Simulation summary

LiCu2TaSe4 [P-42m], As substituting for Se, 1 in 16 / mBEEF (remark: doubtful: it includes the strain energy of another functional's geometry) / substitution energy: 2.0 eV
rhombohedral MgIn8Bi6 [R-3, #148], Pb at the Bi position, 1 out of 12 / MACE-MPA-0 (machine-learned potential) / substitution energy: 0.2 eV
trigonal Ga6P5Sb [P3m1, #156], Si at the Ga position (site 3 of 6), 1 out of 18 / PBEsol+D3(BJ) (remark: doubtful: it includes the strain energy of another functional's geometry) / substitution energy: 1.1 eV
tetragonal TiPtAl5 [P4/mmm, #123], Si at the Al position (12-fold site), 1 out of 20 / DFT (PBEsol) / substitution energy: 0.4 eV
tetragonal In3S4 [I41/amd, #141], Pb at the In position (6-fold site), 1 out of 12 / DFT (PBEsol) / substitution energy: 0.0 eV
tetragonal NaMnBi [P4/nmm, #129], Ge at the Bi position, 1 out of 8 / MS-B86bl (remark: doubtful: it includes the strain energy of another functional's geometry) / substitution energy: 0.7 eV
beta-MoGe2 [I4/mmm], Hf substituting for Mo, 1 in 16 / r²SCAN+SOC (remark: doubtful: it includes the strain energy of another functional's geometry) / substitution energy: -0.1 eV
L12 CoPt3, Sn at the Co position, 1 out of 8 / r2SCAN meta-GGA / substitution energy: -0.5 eV